Calculated properties

MACE-MPA-0 (machine-learned potential) gives a P-on-S substitution (site 4 of 7) in CdZn$_6$S$_7$ (R3m, no. 160) (1 in 21) an energy of substitution of 1.57 eV. PBEsol gives Co substituting for Ni (site 1 of 2) in HfMoNi6 (P-6m2) (1 in 18) an energy of substitution of 0.13 eV. r2SCAN predicts that a Ni-on-Ir substitution in SrIr$_2$Zn (R$\bar{3}$m, no. 166) (1 in 16) has an energy of substitution of 0.09 eV. BLYP predicts that an As-on-Si substitution (next to 3 Ge, 3 Mo, 2 Si and 2 Ta) in TaMo$_3$Ge$_4$Si$_4$ (Pm, no. 6) (1 in 8) (remark: doubtful: it includes the strain energy of another functional's geometry) has an energy of substitution of 0.04 eV. SOGGA predicts that a Lu-on-La substitution in CsLaSTe (R3m, no. 160) (1 in 13) has an energy of substitution of 0.57 eV. optB88-vdW gives a Cu-on-Pt substitution in Ir$_3$Pt (I4/mmm, no. 139) (1 in 8) (remark: doubtful: it includes the strain energy of another functional's geometry) an energy of substitution of 0.21 eV. HSE06 gives a Ge-on-Bi substitution in Ti$_6$PdBi (Pm$\bar{3}$, no. 200) (1 in 4) an energy of substitution of -1.35 eV. HSE06 gives a Hf-on-Zr substitution in Mg$_2$ZrPt$_3$ (P4/mmm, no. 123) (1 in 4) (remark: doubtful: it includes the strain energy of another functional's geometry) an energy of substitution of -0.05 eV. r2SCAN gives a Fe-on-Pd substitution in Co$_3$PdNi$_6$ (P2$_1$/m, no. 11) (1 in 4) an energy of substitution of -0.51 eV. r2SCAN gives a Na-on-Ca substitution in CaRuNiSi$_2$ (I$\bar{4}$m2, no. 119) (1 in 5) an energy of substitution of 1.71 eV. HSE06 predicts that a Zn-on-Ga substitution in BaGa$_2$O$_4$ (barium gallate) (Ama2, no. 40) (1 in 12) (remark: doubtful: it includes the strain energy of another functional's geometry) has an energy of substitution of 3.89 eV. HSE06 predicts that an As-on-Sb substitution (site 6 of 8) in In$_2$Ga$_3$Al$_3$Sb$_8$ (P1, no. 1) (1 in 16) (remark: doubtful: it includes the strain energy of another functional's geometry) has an energy of substitution of -0.21 eV. r2SCAN predicts that a Hf-on-Bi substitution in SrBi$_2$O$_6$ (P$\bar{3}$1m, no. 162) (1 in 6) (remark: doubtful) has an energy of substitution of -5.99 eV. HSE06 predicts that a Pd-on-Au substitution in Mg$_2$AuAg (Fm$\bar{3}$m, no. 225) (1 in 16) (remark: doubtful) has an energy of substitution of -0.43 eV. HSE06 predicts that a Zr-on-Ti substitution in Ti$_2$GaN MAX phase (1 in 16) has an energy of substitution of 0.48 eV. SCAN+rVV10 gives an Au-on-Cu substitution in La$_3$Cu$_2$Zn$_7$ (C2/m, no. 12) (1 in 6) (remark: doubtful: it includes the strain energy of another functional's geometry) an energy of substitution of -0.92 eV. r2SCAN predicts that a Se-on-Te substitution (4-fold site) in Pt$_4$AgTe$_8$ (I$\bar{4}$m2, no. 119) (1 in 16) has an energy of substitution of -0.03 eV. HSE06 gives a Se-on-S substitution (site 2 of 2) in Y$_6$As$_2$PS$_3$ (P$\bar{1}$, no. 2) (1 in 9) an energy of substitution of 0.40 eV. HSE06 predicts that a Ge-on-Sn substitution in Sr$_4$SnO$_6$ (R$\bar{3}$c, no. 167) (1 in 4) has an energy of substitution of -0.18 eV. r2SCAN predicts that a Ge-on-Cu substitution in 2H-YCuO$_2$ (P6$_3$/mmc, no. 194) (1 in 8) has an energy of substitution of 0.91 eV. PBEsol gives a Ge-on-Mg substitution in CaIrO3-type magnesium metasilicate (1 in 6) an energy of substitution of 4.71 eV. r2SCAN gives a vanadium-on-Hf substitution (site 1 of 3) in Hf$_3$SnO$_8$ (P2, no. 3) (1 in 6) (remark: doubtful) an energy of substitution of 4.01 eV. TM gives an Al-on-Sn substitution (site 1 of 4) in ordered SnS$_{0.5}$Se$_{1.5}$ (P3m1, no. 156) (1 in 12) (remark: doubtful: it includes the strain energy of another functional's geometry) an energy of substitution of -0.06 eV. LDA gives a Pb-on-In substitution (next to 3 As and 1 P) in In$_4$Ga$_2$PAs$_5$ (C2, no. 5) (1 in 12) (remark: doubtful: it includes the strain energy of another functional's geometry) an energy of substitution of 1.22 eV. r²SCAN-L gives a Hf-on-Ta substitution in ordered Ta$_{0.5}$Nb$_{0.5}$W$_3$ (P4/mmm, no. 123) (1 in 4) (remark: doubtful: it includes the strain energy of another functional's geometry) an energy of substitution of 0.44 eV. PBEsol gives a Rb-on-Cs substitution in CsAuH$_3$ (I4/mmm, no. 139) (1 in 6) an energy of substitution of 0.09 eV. r2SCAN gives a P-on-Se substitution in Cd$_2$HgS$_2$Se (Imm2, no. 44) (1 in 5) an energy of substitution of 1.94 eV. r²SCAN+rVV10+SOC predicts that a Nb-on-As substitution in TaAs (tantalum arsenide) (I4$_1$md, no. 109) (1 in 18) (remark: doubtful: it includes the strain energy of another functional's geometry) has an energy of substitution of 4.08 eV. LDA gives Ca substituting for Cd in chalcopyrite CdGeAs2 (I-42d) (1 in 10) (remark: doubtful: it includes the strain energy of another functional's geometry) an energy of substitution of -1.12 eV. r²SCAN+rVV10 gives Ti substituting for Ta in D022 TaPd3 (I4/mmm) (1 in 9) an energy of substitution of -0.67 eV. r2SCAN gives Zn substituting for Co (site 1 of 2) in Mn4RuCo3 (Pmmm) (1 in 12) an energy of substitution of -0.03 eV. r2SCAN gives an Al-on-Sn substitution (next to 3 S and 3 Te) in Pb$_3$Sn$_2$S$_2$Te$_3$ (Cm, no. 8) (1 in 6) (remark: doubtful: it includes the strain energy of another functional's geometry) an energy of substitution of -0.01 eV.